DFT results

Compound, Space group, System, Functional, Remark, Top optical phonon [cm-1]
4H hexagonal Ag, -, "under uniaxial strain of +2.4% in the [11-20] direction, other dimensions fixed", LDA, without LO-TO splitting, 202
CdPbSe2, Pmc2_1, -, HSE06, without LO-TO splitting, 189
K3BiTe4, I-43m, -, r²SCAN, without LO-TO splitting, 149
CdZnTe2, Pmm2, -2% biaxial strain in the (001) plane, PBEsol, without LO-TO splitting, 195
AuAl, Pm-3m, -, r²SCAN, without LO-TO splitting, 158
In3Ga2P2Sb3, R3m, -, GAM, without LO-TO splitting, 324
HgNi, Pm-3m, using the AuNi cell parameters, PBEsol, without LO-TO splitting, 223
LuCuSi, P63/mmc, -, PET-OMAD-S (machine-learned potential), without LO-TO splitting, 336
Pb3ZnTe4, C2/m, -, PBEsol, without LO-TO splitting, 117
CdZnIn4O8, F-43m, -, PBEsol, without LO-TO splitting, 612
CdI2-type HfSe2, -, under uniaxial strain of -0.8% in the [11-20] direction, rev-vdW-DF2, without LO-TO splitting, 216
PtGe2, Pnnm, +3.6% uniaxial strain along [001], PBEsol, without LO-TO splitting, 245